First-principles data

Calculations on the reaction B-N + H2O → B-OH + H-N of one molecule with one B-N bond in amorphous SiBCN with 8% H (modelled as Si28B24N54C8H10) (at one 1.45 Å bond picked for a low transition state, with the attacked B bonded to 3 N, and the leaving N to 1 H and 2 B at angles of 104° and 118° to the bond, in the product) with r2SCAN+rVV10 (remark: the glass is a bond-switching model; the attacked bond doesn't fully break) yield a q_Bader(attacked B) of 2.32 e, a QTAIM charge of the leaving N atom of -1.73 e, a partial charge (Bader) on the molecule's O of -1.40 e and a QTAIM charge of the transferred H atom of 0.45 e.
With r2SCAN+rVV10, we obtain for the reaction B-O + H2 → B-H + H-O of one molecule with one B-O bond in borophosphosilicate glass with three B and two P to 14 Si (modelled as Si28B6P4O75) (at one 1.35 Å bond picked as typical, with the attacked B bonded to 3 O, and the leaving O to 1 B and 1 Si at an angle of 149° to the bond, before the molecule comes) (remark: the glass is a bond-switching model) a q_Bader(attacked B) of 2.44 e and a QTAIM charge of the leaving O atom of -1.63 e.